Calculated properties

Task: estimate the ωB97X-D3(BJ) result for the gas-phase oxidative addition Mo(CH2CHCH2)Cp(CO) + H2O → MoH(CH2CHCH2)Cp(OH)(CO).
Answer: molar activation entropy from infinitely separated reactants along the singlet reaction path at 1 bar and 298 K -161.7 J/(mol K) and zero-point energy of the singlet transition state relative to the separated reactants 0.0 kJ/mol